First-principles data

One impact of a neutral 25 eV Ar atom on Si(111), with one H on each top Si atom, after 5.2 exchanges per nm² of H for F (incident along the normal, on a line that passes 1.28 Å from F 1.6 Å above the top and 1.25 Å from Si 0.1 Å below the top, slab at 0 K, depths below the host's highest atom, negative above it) was studied in r2SCAN molecular dynamics (remark: one trajectory, not a mean), where its Ek(projectile) at t = 1.2 fs equals 25.01 eV, its Ek(projectile) at t = 7.1 fs equals 24.91 eV, its Ek(projectile) at t = 13 fs equals 23.92 eV, its Ek(projectile) at t = 19 fs equals 20.15 eV, its Ek(projectile) at t = 21.5 fs equals 18.41 eV and its Ek(projectile) at t = 25.5 fs equals 17.06 eV.

Within r2SCAN molecular dynamics, one impact of a neutral 25 eV Ar atom on reconstructed clean m-HfO2(001) surface (incident along the normal, on a line that passes 1.65 Å from O 0.1 Å below the top and 1.17 Å from O 1.7 Å below the top, slab at 0 K, depths below the host's highest atom, negative above it) (remark: the total energy wasn't well conserved; one trajectory, not a mean) is found to have an Ek(projectile) at t = 34.6 fs of 12.93 eV, an Ek(projectile) at t = 40.8 fs of 9.73 eV, an Ek(projectile) at t = 85.1 fs of 2.68 eV, an Ek(projectile) at t = 143.1 fs of 1.89 eV, an Ek(projectile) at t = 185.1 fs of 2.25 eV and an Ek(projectile) at t = 242.1 fs of 2.34 eV.